Calculated properties

| compound | space group | system | experiment | theory | remark | result |
|---|---|---|---|---|---|---|
| InSiTe3 | C2/m, #12 | - | - | rev-vdW-DF2 | doubtful | hole mass (harmonic mean over directions) 0.386 m_e |
| ZnTe | F-43m | - | hole mass 0.65 m_e (zincblende) | r2SCAN meta-GGA | - | hole mass (harmonic mean over directions) 0.226 m_e |
| zinc-blende beryllium sulphide | - | (111) plane strained biaxially by +1.5% | - | optPBE-vdW | - | hole mass (harmonic mean over directions) 0.506 m_e; energy relative to the unstrained cell 4.370 meV/atom; mean in-plane stress, positive in tension 3.178 GPa |
| LaInS2 | R-3m, #166 | under 1.5 GPa | - | MS2 | - | hole mass (harmonic mean over directions) 0.377 m_e |
| Li2PbGeSe4 | I-42m | - | - | mBEEF | doubtful: it relaxed to a cell whose proportions differ from the given one's by over 8% | hole mass (harmonic mean over directions) 0.480 m_e |
| RbKNaP | P63mc, #186 | - | - | DFT-LDA | - | hole mass (harmonic mean over directions) 1.001 m_e |
| TlYbF3 | Pm-3m, #221 | - | - | HSE06 hybrid DFT | doubtful | hole mass (harmonic mean over directions) 1.179 m_e |
| Rb2NaLaF6 | I4/m, #87 | - | - | r2SCAN meta-GGA | doubtful | hole mass (harmonic mean over directions) 7.961 m_e |
| C10H8N2Te2 | P21/c, #14 | - | - | DFT-LDA | doubtful | hole mass (harmonic mean over directions) 3.174 m_e |
| AgAl3P2Se2 | P-4m2, #115 | - | - | HSE06 hybrid DFT | doubtful | hole mass (harmonic mean over directions) 0.538 m_e |
| NaAlSe2 | I-42d | +0.8% uniaxial strain along [110] | - | r2SCAN meta-GGA | - | hole mass (harmonic mean over directions) 0.638 m_e; energy relative to the unstrained cell 0.057 meV/atom; uniaxial stress, positive in tension 0.084 GPa |
| monoclinic strontium monoaluminate | - | (100) plane strained biaxially by -0.5% | - | r2SCAN meta-GGA | doubtful | hole mass (harmonic mean over directions) 4.547 m_e |
| Al2Se3S2 | Cm, #8 | -1% uniaxial deformation along [010] | - | DFT (PBEsol) | - | hole mass (harmonic mean over directions) 2.404 m_e; energy relative to the unstrained cell 0.788 meV/atom; uniaxial stress, positive in tension -1.030 GPa |
| Be2Ge2P3Sb | C2 | - | - | WC | - | hole mass (harmonic mean over directions) 0.193 m_e |
| Mg4S2SeTe | P-4m2, #115 | - | - | DFT (PBEsol) | - | hole mass (harmonic mean over directions) 0.677 m_e; shear modulus (Hill average) 14.88 GPa; Young's modulus (Hill average) 40.53 GPa; elastic constant C11 76.20 GPa; elastic constant C12 30.31 GPa |
| KNbN2 | Fd-3m | - | - | mBEEF | doubtful | hole mass (harmonic mean over directions) 0.544 m_e |